1. baddeleyite-type HfO2, La replacing Hf paired with La replacing Hf, charge -1, spin 1/2, about C1 symmetry, nucleus: O with 3 Hf at 2.06 to 2.13 Å, 2.51 Å from the atom with the most spin: r²SCAN on HSE06 geometries (remark: this charge is never the stable one) spin-up minus spin-down electron count in the atom's Voronoi cell 0.095 electrons
2. 4H-SiC (space group P6_3mc, #186), vanadium replacing Si paired with a Si-on-C antisite defect, 4H polytype, charge 0, spin 1/2, on the quasi-cubic site of C and the quasi-cubic site of Si, about C1 symmetry, nucleus: Si with 3 C at 1.88 to 1.89 Å and 1 Si at 2.19 Å, 3.77 Å from the atom with the most spin: HSE06 hybrid DFT spin-up minus spin-down electron count in the atom's Voronoi cell 0.007 electrons, l = 0 projected spin population in the atom's PAW sphere 0.002 electrons, atomic p spin population ρ_p (PAW sphere) 0.004 electrons